First-principles data

crystal, space group, case, method, remark, result
m-ZrO2, -, (C_O + F_i) complex, r2SCAN, C_O–F_i(-1) can rearrange into a lower defect; the host may rearrange around C_O–F_i(-1); C_O–F_i can rearrange into a lower defect; F_i can rearrange into a lower defect, binding energy (positive if they attract) (C_O(0) + F_i(-1) → C_O–F_i(-1)) 1.42 eV
alpha-quartz SiO2, P3221, Mg on Si's site next to Zr on Si's site, r2SCAN, -, binding energy (positive if they attract) (Mg_Si(-2) + Zr_Si(0) → Mg_Si–Zr_Si(-2)) 0.01 eV
rutile GeO2, P42/mnm, F on O's site next to Ga on Ge's site, r2SCAN, -, binding energy (positive if they attract) (F_O(+1) + Ga_Ge(-1) → F_O–Ga_Ge(0)) 0.70 eV
HfO2, "Pca21, orthorhombic", (Mg_Hf + Ti_Hf) complex, r2SCAN, the host may rearrange around Mg_Hf–Ti_Hf(+1); a lower state of Mg_Hf–Ti_Hf(+1) may be missing; the host may rearrange around Mg_Hf(+1), binding energy (positive if they attract) (Mg_Hf(+1) + Ti_Hf(0) → Mg_Hf–Ti_Hf(+1)) 0.86 eV
GaAs, -, (Ga_As + H_i) complex, r2SCAN, -, binding energy (positive if they attract) (Ga_As(0) + H_i(+1) → Ga_As–H_i(+1)) 1.00 eV; binding energy (positive if they attract) (Ga_As(-1) + H_i(+1) → Ga_As–H_i(0)) 1.31 eV; binding energy (positive if they attract) (Ga_As(-2) + H_i(+1) → Ga_As–H_i(-1)) 1.58 eV
alpha-Al2O3, -, (C_O + C_O) complex, PBE0, C_O–C_O(+6) may not be converged; a level of C_O–C_O may be missing, binding energy (positive if they attract) (C_O(+3) + C_O(+3) → C_O–C_O(+6)) 0.21 eV
GaN, -, (C_Ga + C_Ga) complex, r2SCAN, -, binding energy (positive if they attract) (C_Ga(+1) + C_Ga(+2) → C_Ga–C_Ga(+3)) 0.94 eV; binding energy (positive if they attract) (C_Ga(+1) + C_Ga(+1) → C_Ga–C_Ga(+2)) 0.93 eV
wurtzite ZnO, P63mc, In on Zn's site next to Si on Zn's site, HSE06, -, binding energy (positive if they attract) (In_Zn(+1) + Si_Zn(+2) → In_Zn–Si_Zn(+3)) -0.94 eV